Task: estimate the DFT (PBEsol) result for the (010) face of Ag2CuSn (#11) (slab thickness = 6.9 Å).
Answer: surface energy 0.9 J/m2

Task: estimate the DFT (PBEsol) result for the (10-10) face of AuCu3Sn4 (#164) (slab thickness = 7.2 Å).
Answer: surface energy 0.9 J/m2

Q: What does DFT (PBEsol) give for the (110) surface of PtPdSi (F-43m) (6.1 Å film) (remark: doubtful: it includes the strain energy of another functional's geometry)?
A: The surface energy is 1.5 J/m2.

Q: What does DFT (PBEsol) give for the (11-20) face of PdPtSbI (#156) (slab thickness = 4.2 Å) (remark: doubtful: it includes the strain energy of another functional's geometry)?
A: The surface energy is 0.4 J/m2.

Task: estimate the DFT (PBE) result for the (11-20) face of NbVN2 (#187) (slab thickness = 8.6 Å).
Answer: surface energy 2.8 J/m2

Task: estimate the DFT (PBE) result for the (110) face of B2 PtAl (#221) (slab thickness = 10.9 Å).
Answer: surface energy 1.0 J/m2

Task: estimate the PET-MAD-S 1.6 (machine-learned potential) result for the (010) face of PtNiGe2 (#11) (slab thickness = 5.4 Å).
Answer: surface energy 1.4 J/m2

Task: estimate the DFT (PBEsol) result for the (001) surface of PtSnS (P213) (12.2 Å film).
Answer: surface energy 1.1 J/m2

Task: estimate the optB88-vdW result for the (11-20) face of PtSeTe (#156) (slab thickness = 9.8 Å).
Answer: surface energy 1.0 J/m2

Experiment gives Fe (phase not stated) a mean surface energy of 2.1 J/m² (generally measured just below melting point).
Q: What does DFT (PBEsol) give for the (111) face of Fe (#225) (slab thickness = 3.9 Å)?
A: The surface energy is 2.9 J/m2.

Experiment gives Ta (Im-3m) a mean surface energy of 2.5 J/m² (solid at melting point).
Task: estimate the DFT (PBE) result for the (111) face of α-Ta (slab thickness = 16.3 Å).
Answer: surface energy 2.7 J/m2

Q: What does EAM (force field) give for the (110) surface of L10 AuCu (P4/mmm) (10.0 Å film)?
A: The surface energy is 1.4 J/m2.